First-principles data

Al1 Cs1 O2 [Fd-3m, no. 227], (1 1 0) surface plane | r²SCAN | surface energy: 1.05 J/m^2
Fe2 Ge1 [P-3m1, no. 164], (01-12) surface plane | r²SCAN | surface energy: 1.15 J/m^2
CaMoO4 [F-43m] | r²SCAN | shear elastic modulus: 5 GPa | E-modulus: 15 GPa [lab value: CaMoO4 (I41/a): Young's modulus = 103 GPa; CaMoO4 (tetragonal, I41/a): shear modulus = 40 GPa (single crystal, 298 K, Hill average of single-crystal constants, adiabatic, ultrasonic pulse)]
In2 Mg1 N2 [R-3m, no. 166] | AFQMC on cohesion (against r²SCAN) | AFQMC correction to E_coh: 0.08 eV/atom
Lu1 O6 V2 [P-1, no. 2] | r²SCAN+DMFT at 600 K, paramagnetic | max. local √⟨m_z²⟩ (DMFT): 1.58 Bohr magnetons | maximum single-axis long-lived local moment of the paramagnetic phase from DMFT: 0.97 Bohr magnetons
dolomite-type BaTi(BO3)2 [R-3, no. 148], (0001) surface plane | r²SCAN | surface energy: 0.70 J/m^2
In1 Nd1 Pt1 [P-62m, no. 189] | r²SCAN | density ρ: 10.91 g/cm³ | formation energy ΔEcp relative to the most competing phases: -69 meV per atom | density of states at the Fermi level: 0.82 per eV per atom
Be1 I4 Li2 [I-4, no. 82], (1 2 1) surface plane | r²SCAN+rVV10 | surface energy: 0.27 J/m^2
Co1 Si1 Zr1 [Pnma, no. 62] | r²SCAN | calculated Eg: 0.00 eV
MgSO4·H2O [C2/c, no. 15] | HSE06 | calculated direct band gap: 7.77 eV
Mn3 Pd7 [C2/m, no. 12] | r²SCAN | formation energy per atom: -0.41 eV/atom
ordered Sr0.25Ca0.75HfO3 [Pm, no. 6] | r²SCAN | net magnetic moment μ: 0.00 μB per atom
Mg1 O5 Se2 [Pbcn, no. 60] | diffusion Monte Carlo on cohesion (with LDA's fixed nodes) | atomisation energy per atom calculated with diffusion QMC: 3.87 eV/atom
Ba3 In2 O9 W1 [P-3m1, no. 164] | HSE06 | calculated Eg: 3.84 eV
Ca2Pd3Cu [R-3m] | r²SCAN | formation energy per atom: -0.63 eV/atom
In1 Mg2 N4 P1 [Pmn2_1, no. 31] | AFQMC on cohesion (against r²SCAN) | AFQMC correction to E_coh: 0.03 eV/atom
Cd1 Mn1 Te2 [R3m, no. 160], (11-20) surface plane | r²SCAN | surface energy: 0.33 J/m^2
La1 P2 Rh2 [P4/nmm, no. 129] | r²SCAN | V/N: 17.0 Å³ per atom
O6 Sb2 Zn1 [P4_2/mnm, no. 136] | r²SCAN | shear elastic modulus: 96 GPa | E-modulus: 249 GPa
Ti1 V1 W2 [Fm-3m, no. 225], (2 1 0) surface plane | r²SCAN | surface energy: 2.86 J/m^2
Ag1 F6 P1 [Fm-3m, no. 225] | r²SCAN | density ρ: 3.11 g/cm³ | formation energy ΔEcp relative to the most competing phases: 34 meV per atom | atomization energy per atom: 3.86 eV/atom
C2 Nb2 Ti1 [C2/c, no. 15], (1 3 1) surface plane | r²SCAN | surface energy: 2.14 J/m^2
Zr3NiO [Cmcm] | PBEsol | incompressibility: 166 GPa
Fe3O4 [Cmcm] | r²SCAN+U | formation energy per atom: -1.56 eV/atom [lab value: Fe3O4 (cubic, Fd-3m): formation enthalpy = -1117 kJ/mol (293 K)]
Ni(NH3)2C2O4 [C2/m, no. 12] | derived from the RPA on the spins' coupling (on r²SCAN+U's orbitals) | RPA energy of the ferromagnetic state relative to the most stable antiparallel order: 7.3 meV per magnetic atom
MnRh2O4 [Fd-3m] | r²SCAN | net magnetic moment μ: 0.00 μB per atom
Fe5 Pt3 [Cmmm, no. 65], (2 2 1) surface plane | r²SCAN | work function: 4.81 eV
Al3 Fe4 Si1 [P4/mmm, no. 123] | PBEsol | incompressibility: 208 GPa
Cu2 Te3 Ti1 [C2/m, no. 12] | r²SCAN+rVV10 | formation energy per atom: -0.48 eV/atom
ordered TiIn0.8Ga0.2 [P4/mmm, no. 123] | r²SCAN | net magnetic moment μ: 0.00 μB per atom
P2 Pd3 Sr1 [C2/m, no. 12] | HSE06 with spin-orbit coupling | spin–orbit lowering of the HSE06 gap Eg: 0.00 eV
Sn1 Sr2 [Pnma, no. 62] | r²SCAN | density ρ: 4.25 g/cm³ | formation energy ΔEcp relative to the most competing phases: -65 meV per atom | atomization energy per atom: 3.02 eV/atom [lab value: density = 4.29 g/cm³ (NiSiTi type, X-ray diffraction)]